First-principles data

1. monoclinic ZrO2 in P21/c, Nb on Zr's site, charge -1, spin 1, about C1 symmetry, nucleus: Zr with 7 O at 2.05 to 2.29 Å, 3.43 Å from the atom with the most spin: DD-PBE0 on HSE06 geometries (remark: not checked against measurements) quadrupole coupling eQVzz/h of ⁹¹Zr -20.4 MHz